DFT results

Formula	Space group	Functional	Formation energy [eV/atom]
Ba$_2$SbNbO$_6$	C2/m	SCAN+rVV10	-2.78